At the PET-OMat-S (machine-learned potential) level, PdPt7Se8 (Pm) shows a formation enthalpy of -0.3 eV atom⁻¹.